crystal & symmetry & system & method & remark & log₁₀(N_vac/N_host) for a trapped Ar fraction of 0.5 at T = 100 °C & log₁₀(N_vac/N_host) for a trapped Ar fraction of 0.5 at T = 400 °C & log₁₀(N_vac/N_host) for a trapped Ar fraction of 0.5 at T = 800 °C \\
\hline
orthorhombic Ni2Si (dinickel silicide) & Pnma, no. 62 & Ar bound to the Ni vacancy, lowest-energy Ni site & RPBE on rescaled r²SCAN geometries & not checked against measurements; the whole cell distorts with the interstitial, so it may depend much on the cell's size; the small cell strains the interstitial, raising its energy; includes the vacancy's move to another kind of site & -40.0 & -22.2 & -13.9 \\
cubic PtAl2 (platinum dialuminide) & Fm-3m, no. 225 & Ar bound to the Al vacancy & RPBE on rescaled r²SCAN geometries & not checked against measurements; the lowest interstitial has a host atom off its site, which may take a high barrier to reach; in the undisturbed crystal it would dissolve less, bind to vacancies much more strongly and perhaps move faster & -13.4 & -7.1 & -4.2 \\
orthorhombic RhSi (rhodium silicide) & Pnma, no. 62 & Ar bound to the Rh vacancy & r²SCAN+rVV10 on rescaled r²SCAN geometries & not checked against measurements; the small cell strains the interstitial, raising its energy & -51.1 & -28.5 & -18.0 \\
TiAl3 & I4/mmm & Ar trapped at a vacancy of Ti & PBEsol on rescaled r²SCAN geometries & not checked against measurements; the lowest interstitial has a host atom off its site, which may take a high barrier to reach; in the undisturbed crystal it would dissolve less, bind to vacancies much more strongly and perhaps move faster & -50.0 & -27.8 & -17.5 \\
cubic ZrN (zirconium mononitride) & Fm-3m, no. 225 & Ar bound to the N vacancy & RPBE on rescaled r²SCAN geometries & not checked against measurements; the small cell strains the interstitial, raising its energy & -55.2 & -30.5 & -19.0 \\